Calculated properties

## AuCu3-type LaBi<sub>3</sub>
PBE+D3 results
volume per atom: 31 Å^3/atom